Calculated properties

the reaction Ir(Me-amd)(CO)2* → Ir(Me-amd)(CO)* + CO* on Ir(111) precovered with 7.4 Si per nm² (1.61 nm² cell, Me-amd: N,N'-dimethylacetamidinate) was studied in rev-vdW-DF2 (remark: the barrier may be far too high, as the path may not begin at the reactant's lowest pose), where its Ir-C bond length in the transition state (breaking bond) equals 2.41 Å, its magnitude of the imaginary vibrational wavenumber at the saddle point, slab kept rigid equals 103 cm^-1, its total net Bader charge of the adsorbed species in the TS geometry equals -0.97 e and its ZPE(TS) − ZPE(reactant state) equals -0.07 eV.